First-principles data

At the r²SCAN+rVV10 level, triethylaluminium adsorbed on a full inhibitor layer of (dimethylamino)trimethylsilane (bound by SiMe3(NMe2) → SiC5H14N* + ½ H2; 2.0 per nm²), less one molecule per cell, on Mo(110) (clean surface) (supercell area of 1.54 nm²) shows a shortest distance from the molecule's C to the surface's Mo of 2.65 Å, a shortest distance from the molecule's Al to the surface's Mo of 2.75 Å and a z(Al, precursor) − z(top heavy atom, undisturbed layer) of -2.6 Å.

At the PBE0-D3(BJ)//ωB97X-D3(BJ) level, gaseous BH(NEt2) (name: (diethylamido)hydridoboron) (remark: not checked against measurements; the ion is at best metastable) shows an EA_ad of -0.21 eV and an anion vertical detachment energy of 0.05 eV.

At the harmonic transition-state theory on optB88-vdW//rev-vdW-DF2 level, the elementary step SiH2F2* → SiH2F* + F* on the Ru/Si-terminated (110) surface of RuSi in the CsCl structure type (remark: the same calculation in rev-vdW-DF2 missed its lab check on barriers; it probably has a faster way to split) shows a log10(k1/s⁻¹), forward step, T = 200 °C of 1.2, a log10(k1/s⁻¹), forward step, T = 300 °C of 3.2, a log10(k1/s⁻¹), forward step, T = 400 °C of 4.7, a log₁₀(k_−1/s⁻¹), reverse step, per site with θ = 1 for each reacting adsorbate, T = 300 °C of 7.8 and a log10 of the probability of reaction per surface impingement from the gas at 300 °C of -1.2.

At the LAK on r²SCAN geometries level, an O atom (bonded to 4 Zn; to 1 Ga and 3 Zn without the defect; 2.60 Å from the defect) at an O vacancy (charge +2; the missing O was bonded to 1 Ga and 3 Zn; nearest metals Zn at 2.2 Å, Zn at 2.4 Å, Ga at 2.4 Å, Zn at 2.6 Å and Ga at 3.1 Å) in amorphous In-Ga-Zn-O (In:Ga:Zn = 1:1:4) (remark: such values missed their lab check; a learned potential made the glass; the sign means little, as η is near 1) shows a ¹⁷O NMR quadrupolar coupling parameter C_Q of -1.87 MHz.

At the DFT (PBEsol) level, a superlattice of alternating (001) layers of perovskite SrTiO3 and CaHfO3 (1 and 1 cation planes in turn, stress-free, space group Pc, pseudocubic axes a ≤ b) (remark: not checked against measurements; omits the quantum motion that keeps real SrTiO3 non-polar) shows a mean Ti polar displacement along the a axis of 0.115 Å, a mean polar off-centring of titanium along the b axis of 0.115 Å and an average polar displacement of Ti along c of 0.078 Å.

According to DD-r²SCAN, Li on Ga's site next to Li on Ga's site in β-Ga2O3 (space group C2/m) (in its lowest form at each charge) (remark: the supercell may bias an open shell's anisotropy; not checked against measurements) has a rate of change of the formation energy with equibiaxial tensile strain in (001), charge -1, Fermi level at the top of the valence band of -240 meV/% and a strain derivative of the defect formation energy under uniaxial tension along [100], charge state -1, Fermi level at the VBM of -165 meV/%.

At the LAK on r²SCAN geometries level, a Zn atom (bonded to 4 O; 3.97 Å from the defect) at an O vacancy holding two H (charge 0; as two H on metals; the missing O was bonded to 1 In, 2 Ga and 1 Zn; nearest metals Ga at 1.8 Å, Ga at 2.1 Å, In at 2.1 Å, Zn at 2.6 Å and Zn at 3.6 Å) in amorphous In-Ga-Zn oxide (In:Ga:Zn = 1:2:1) (remark: such values missed their lab check; a learned potential made the glass) shows a QCC C_Q for Zn-67 of 18.0 MHz.

At the r²SCAN ΔSCF on r²SCAN+rVV10 geometries level, a C atom (bonded to H and 2 C, and to Rh of the surface; C-C 1.44 to 1.46 Å, C-surface Rh 2.20 Å) of intact adsorbed Ru(EtCp)2 on bare Rh(111) slab (surface coverage 1.01 nm⁻²) (remark: not checked against measurements; partly dissociated, with a bond stretched by over 18%) shows a ΔEB(C 1s) after adding the work function Φ of the adsorbate-free surface, relative to C bound to H, 2 C and Ru in gaseous (EtCp)2Ru (1.43, 1.43 and 2.18 Å from its non-H neighbors) of -0.73 eV, an initial-state part of the C 1s shift (relative to C bonded to H, 2 C and Ru in gaseous Ru(EtCp)2, 1.43, 1.43 and 2.18 Å from its heavy neighbours, after adding the adsorbate-free surface's work function) of 1.84 eV and a final-state (screening) part of the C 1s shift (relative to C bonded to H, 2 C and Ru in gaseous Ru(EtCp)2, 1.43, 1.43 and 2.18 Å from its heavy neighbours, after adding the adsorbate-free surface's work function) of -2.57 eV.

At the r2SCAN meta-GGA level, Hf on Ge's site in diamond-cubic Ge (space group Fd-3m) (in its lowest form at each charge) shows a one third of the trace of the isotropic elastic dipole tensor, Tr(P)/3, in the 0 charge state (positive if the defect expands the lattice) of 6.7 eV.

According to scalar-relativistic LDA, an isolated system of one neutral helium atom and one neutral sulfur atom (lowest state found, E(AB) − E(A) − E(B)) (remark: not checked against measurements) has a potential energy of interaction with the atoms 2 Å apart of 0.323 eV, a potential energy of interaction with the atoms 2.2 Å apart of 0.118 eV, a potential energy of interaction with the atoms 2.4 Å apart of 0.027 eV, a potential energy of interaction with the atoms 2.6 Å apart of -0.010 eV and a potential energy of interaction with the atoms 2.8 Å apart of -0.020 eV.

At the detailed balance with unit sticking on r²SCAN+rVV10//rev-vdW-DF2 level, RuO3* on Al-terminated RuAl(100) (remark: the same calculation in rev-vdW-DF2 missed its lab check on binding energies) shows a log10(kd/s⁻¹) for desorption at 200 °C of -54.1, a log10(kd/s⁻¹) for desorption at 300 °C of -41.4 and a log10(kd/s⁻¹) for desorption at 400 °C of -32.5.

At the r2SCAN meta-GGA level, t-phase Hf0.5Zr0.5O2 (space group P42/nmc) with 12.5 cation% In and 12.5 cation% Ta (relaxed lattice parameters and positions (zero stress), one Hf12Zr12In4Ta4O64 SQS, no configurational averaging) (remark: not checked against measurements) shows a shortest edge length of the pseudo-cubic unit cell of 5.071 Å, a length of the middle pseudocubic axis of 5.095 Å and a largest pseudocubic lattice parameter of 5.308 Å.